Calculated properties

KGdMo2O6 (space group P4/mmm) by GGA-PBE → magnetic moment per atom 0.68 μB per atom
half-Heusler DyPtBi, (001) in-plane biaxial strain of -1% by r²SCAN (remark: doubtful: the cells may be in different spin or electronic states, so their differences needn't come from the stated change) → magnetic moment per atom 1.60 μB per atom
PtPd4CoSi3 (space group Pm), +6.75% shear deformation between [001] and [010] by GGA-PBEsol → magnetic moment per atom 0.08 μB per atom
Mo6CoIr (space group Pm-3) by PW91 → magnetic moment per atom 0.21 μB per atom
Fe3Co3Zn2C2 (space group P4mm) by GGA-PBE → magnetic moment per atom 0.52 μB per atom
TiWCo3Al3 (space group P-4m2) by GGA-PBEsol → magnetic moment per atom 0.26 μB per atom
MnFe2 (space group C2/m), uniaxial [100] strain of -2.25% by rSCAN (remark: doubtful) → magnetic moment per atom 0.00 μB per atom
CoBC (space group P-6m2), at 6 GPa by GGA-PBEsol → magnetic moment per atom 0.53 μB per atom
HfMo2ReS8 (space group P3m1) by r²SCAN → magnetic moment per atom 0.06 μB per atom
CoNi (space group P4/mmm), (001) in-plane biaxial strain of +1.5% by LDA → magnetic moment per atom 1.09 μB per atom [observed: unstrained Co0.5Ni0.5 (alloy, Fm-3m): saturation moment per atom = 1.14 μB]
MgMn4O8 (space group R-3m), magnetic moments reversed on every other (11-20) plane by GGA-PBE → magnetic moment per atom 0.14 μB per atom
Ag6V2O7 (space group P2/c) by r²SCAN → magnetic moment per atom 0.00 μB per atom
GdAg6In6 (space group C2/m) by PBE+U → magnetic moment per atom 0.00 μB per atom
CeAsS (space group P4/nmm) by GGA-PBE → magnetic moment per atom 0.22 μB per atom
KGdAsP (space group P212121) by PBE+U → magnetic moment per atom 0.00 μB per atom
IrRh2Co9 (space group P-62m), (0001) in-plane biaxial strain of +1.5% by GGA-PBEsol → magnetic moment per atom 1.39 μB per atom